## rhombohedral Br12 Cr1 Zr6 (space group R-3)
DFT (r2SCAN) results
total magnetic moment per atom: 0.00 μB per atom

## MgHg2Cd8TcS12 (space group P1)
HSEsol results
calculated band-gap energy: 1.23 eV

## trigonal Ga6 In1 Sb29 (space group P3m1)
r²SCAN+rVV10 results
density: 6.33 g/cm^3
energy above the lowest-energy combination of other phases: 44 meV/atom
crystal binding energy relative to isolated atoms: 2.87 eV/atom
density of states at the Fermi level: 0.21 per eV per atom

## orthorhombic As1 O4 Ta1 (space group Pna21)
DFT (r2SCAN) results
mean atomic volume: 13.3 Å^3/atom

## monoclinic Ag1 Cu2 O4 (space group C2/m)
DFT (r2SCAN) results
total magnetic moment per atom: 0.00 μB per atom

## orthorhombic Be2 Ga1 Ge1 N5 Si1 (space group Cmc21)
DFT (r2SCAN) results
density: 4.63 g/cm^3
energy above the lowest-energy combination of other phases: 53 meV/atom
crystal binding energy relative to isolated atoms: 5.24 eV/atom

## Bi2Po (space group P21/m)
r²SCAN+rVV10 results
shear modulus of elasticity: 11 GPa
E: 28 GPa

## tetragonal Be1 Co1 Ni1 Si1 (space group P4/nmm)
DFT (r2SCAN) results
bulk modulus B: 222 GPa

## monoclinic N3 Sc1 Ti5 (space group C2/m)
DFT (r2SCAN) results
bulk modulus B: 178 GPa

## rhombohedral Mg3 Mo7 O24 (space group R-3c)
r²SCAN+U results
bulk modulus B: 38 GPa

## Tl8Ru8O27 (space group P-4m2), neutral O vacancy
DFT (r2SCAN) results
ΔM_tot per vacancy: 0.00 Bohr magnetons

## Mg2SiO4 (space group Fd-3m), (100) surface
r²SCAN+rVV10 results
surface energy γ: 1.85 J/m2

## hexagonal P1 Ta1 (space group P63/mmc)
DFT (r2SCAN) results
total magnetic moment per atom: 0.00 μB per atom

## rhombohedral As2 La1 Li3(0001) surface (space group R-3m)
DFT (r2SCAN) results
ionisation energy: 3.00 eV

## Sr5Ta4O15 (space group P-3m1)
hybrid DFT (HSE06) results
calculated min. direct gap: 4.48 eV
experimental value: band gap 4.75 eV (hexagonal, powder)

## monoclinic Mg2 N4 Sb1 Y1 (space group P2/c)
r²SCAN+rVV10 results
mean atomic volume: 11.6 Å^3/atom